Calculated properties

- Pd2Co3, (001)-oriented slab, slab thickness ca. 8 Å, Miller indices {210} in the underlying cubic lattice, Ag substitution at the outermost Pd positions: WC vacuum work function 4.28 eV
- Sb3GaSe4Te2, neutral antimony-on-tellurium antisite defect (site 2 of 2) in a sheet, simulation box of 20 atoms: HSEsol (remark: doubtful: the run may have ended in a false, metastable or unconverged electronic or spin state) vacuum work function 5.06 eV
- monoclinic aluminium niobate, (001)-oriented surface, slab thickness = 12.3 Å: GGA-PBEsol mean NN distance 1.864 Å, slab thickness between the outermost nuclei 10.77 Å, shortest nearest-neighbor distance 1.790 Å
- GeSi2N4 in Pm, #6, oxygen-on-nitrogen substitution (site 6 of 8), 1/16 substitution: GGA-PBEsol a 7.792 Å, unit cell dimension b 3.000 Å, lattice constant c 7.820 Å, mean dopant-site bond length (CN = 3) 1.855 Å, atomic volume change ΔΩ/Ω_0 1.289 %
- AgCuI2 in P21/m: PBE+D3(BJ) mean interlayer distance 6.063 Å
- TaNI in P3m1, #156, free-standing 2D crystal, 1-layer: vdW-DF-cx average DOS within approximately ±0.2 eV of the Fermi level 0.491 states/eV per atom
- Ni3PdGe2Si2 in Pm, #6: WC (remark: doubtful: it includes the strain energy of another functional's geometry) formation energy from the elements -0.45 eV atom⁻¹
- clinopyroxene MgGeO3 in C2/c, (001) surface, 7.6 Å film: GGA-PBEsol (remark: doubtful: the cell's symmetry or starting geometry may have kept it from a lower structure) mean NN distance 1.802 Å, slab thickness between the outermost nuclei 6.457 Å, shortest nearest-neighbor distance 1.709 Å